MgCp2 adsorbed on amorphous Al2O3 with 7.2 OH per nm², coverage 0.90 per nm², intact
functional: RPBE-D3//r2SCAN+rVV10
remark: not checked against measurements; partly dissociated, with a bond stretched by over 18%; one small patch, and a learned potential made the glass; the surface is metastable, as it has a lower form; a bond of the surface opens
adsorption energy (negative if bound): -1.86 eV

CF$_3$C(O)O* → CF$_3$* + CO$_2$* on Rh(111)
functional: harmonic transition-state theory on rev-vdW-DF2
remark: this method missed its lab check on barriers
log10 of the forward rate constant in s⁻¹ (200 °C): -5.6
log10 of the forward rate constant in s⁻¹ (300 °C): -2.3
log10 of the forward rate constant in s⁻¹ (400 °C): 0.0
log10 of the backward rate constant in s⁻¹ (300 °C, per site at unit coverages): -4.4

a-SiO$_2$ (4.1 OH/nm²), reaction [C2F3O2]* + Hf(NMe2)4 → NMe2* + [C2F3O2]Hf(NMe2)3 (Hf(NMe2)4 = tetrakis(dimethylamido)hafnium) at a full inhibitor layer of CF3COOH (bound by CF3COOH + OH* → C2O2F3* + H2O; 3.4 per nm²), less one molecule per cell,, supercell area 1.45 nm², p$_{gas}$ = 10 Pa
functional: transition-state theory on HSE06-D3(BJ)//r2SCAN+rVV10
remark: not checked against measurements; a higher saddle may lie on the way; an unconfirmed saddle; one patch of a glass that a learned potential made; the separated products may be too high; the slab has a lower form; with estimated vibrations
log10 of the net rate per site in s⁻¹, ignoring competing reactions (150 °C): -3.4
log10 of the net rate per site in s⁻¹, ignoring competing reactions (250 °C): -3.8
log10 of the net rate per site in s⁻¹, ignoring competing reactions (350 °C): -4.0

2-atom Ru cluster on TiN(111), with a full layer of O in the places of the next N, and H on one O in three, lowest-energy structure found, unreacted with the surface
functional: DFT-PBEsol
remark: the same calculation in r2SCAN+rVV10 missed its lab check; rests on an intact structure that is metastable against reacting with the surface; an idealized termination
binding energy per atom against isolated adatoms (positive if bound): 0.48 eV
energy to detach one atom as an isolated adatom: 0.97 eV
energy per atom relative to the bulk metal: 4.50 eV
binding energy per atom against free atoms (positive if bound): 3.27 eV

hydroxylated monoclinic ZrO2(-111), with 4.5 bridging OH per nm², reaction O-[C4H12NSi]* + Hf(NMe2)4 → O-Hf(NMe2)3* + [C4H12NSi]NMe2* (Hf(NMe2)4 = tetrakis(dimethylamido)hafnium) at a full inhibitor layer of bis(dimethylamino)dimethylsilane (bound by SiMe2(NMe2)2 + H* → SiC4H12N* + C2H7N; 2.3 per nm²), 1.33 nm² cell, gas at 10 Pa
functional: transition-state theory on rev-vdW-DF2//r2SCAN+rVV10
remark: not checked against measurements; from a constrained structure, not a true saddle; the final products' energy is unknown; the reference layer relaxed to a lower form; with estimated vibrations
log10 of the net rate per site in s⁻¹, ignoring competing reactions (150 °C): -52.3
log10 of the net rate per site in s⁻¹, ignoring competing reactions (250 °C): -43.9
log10 of the net rate per site in s⁻¹, ignoring competing reactions (350 °C): -38.1

a Si dangling bond (backed by two Ge and one O) with added OH near the interface of HfO2/SiO2 on Si0.75Ge0.25(001) strained to Si, 0.4 Å into the Si0.75Ge0.25 from interface 4, the lower (001) face of Si0.75Ge0.25 against SiO2
functional: HISS
remark: one site in one model; the site was built around H, so may be tight; a lower structure may be missing; not checked against measurements
passivation reaction energy (negative if exothermic) exchanging atoms with O2 molecules and H2 molecules (Fermi level at mid-gap of Si0.75Ge0.25): -5.06 eV
passivation reaction energy (negative if exothermic) from H2O, releasing 1/2 H2 (Fermi level at mid-gap of Si0.75Ge0.25): -2.30 eV

gas-phase silylation Pt(CH3)3Cp + SiH4 → Pt(SiH3)(CH3)3 + CpH
functional: ωB97X-D3(BJ)
H-C distance (new bond in the second product): 1.11 Å
H-C Mayer bond order (new bond in the second product): 0.92

ScF$_3$(100) surface at its five-coordinated site, reaction Sc* + 3 F* + 3 Hacac(g) → Sc vacancy + Sc(acac)3(g) + 3 HF(g) at a top Sc atom (originally bonded to 5 F), simulation cell with a 1.62 nm² cross-section parallel to the surface
functional: RPBE//r2SCAN+rVV10
remark: r2SCAN+rVV10 missed its lab check on which materials etch; the vacancy's form may be peculiar to r2SCAN+rVV10
overall reaction energy per atom removed: 4.25 eV